Calculated properties

[PBEsol] HfNbNiSi2 (010) [C2/m, no. 12], 3.8-Å-thick slab: specific surface energy = 2.54 J m⁻²
[HSE06] Ca2MgO3 [Immm], (001) surface, 14.6 Å film: specific surface energy = 1.51 J m⁻²
[PBEsol] MgRuIn2 [Cmcm], (110) surface, 9.7 Å film: specific surface energy = 1.28 J m⁻²
[r²SCAN] ZrMoN2 [Pnma], (010) surface, 4.5 Å film: specific surface energy = 2.44 J m⁻²
[LDA] NbW2Mo4 (110) [Fmmm, no. 69], 6.4-Å-thick slab (remark: doubtful: it includes the strain energy of another functional's geometry): specific surface energy = 3.76 J m⁻²
[EAM (force field)] Ti3W4 (100) [Fmm2, no. 42], 7.9-Å-thick slab: specific surface energy = 2.29 J m⁻²
[PBEsol] ScBiO4 (001) [P2/c, no. 13], 10.6-Å-thick slab: specific surface energy = 1.28 J m⁻²
[r²SCAN] Pt2Ni3Al5 (101) [P4/mmm, no. 123], 11.6-Å-thick slab: specific surface energy = 2.19 J m⁻²
[HISS] Rh2Al3 (0001) [P-3m1, no. 164], 10.2-Å-thick slab (remark: doubtful: it includes the strain energy of another functional's geometry): specific surface energy = 1.63 J m⁻²
[PET-OMat-S (machine-learned potential)] Au3Ag3Al2 (10-10) [P-62m, no. 189], 12.5-Å-thick slab: specific surface energy = 0.96 J m⁻²
[HISS] Cs3Ag2Cl3Br2 (100) [I4/mmm, no. 139], 5.1-Å-thick slab (remark: doubtful: it includes the strain energy of another functional's geometry): specific surface energy = 0.11 J m⁻²
[HSE06] CoPdNi2 (11-20) [P-6m2, no. 187], 3.8-Å-thick slab (remark: doubtful: it includes the strain energy of another functional's geometry): specific surface energy = 1.29 J m⁻²
[PBEsol] Nb2PdAl3 (10-10) [P63/mmc, no. 194], 4.5-Å-thick slab: specific surface energy = 2.20 J m⁻²
[PET-OMat-S (machine-learned potential)] Fe5Si (010) [Cmmm, no. 65], 5.9-Å-thick slab: specific surface energy = 2.76 J m⁻²
[PET-OMat-S (machine-learned potential)] V3Al (110) [P4/mmm, no. 123], 4.3-Å-thick slab: specific surface energy = 2.18 J m⁻²
[r2SCAN+D3(BJ)] Zr2Ga [P63/mmc], (10-10) surface, 8.3 Å film: specific surface energy = 2.32 J m⁻²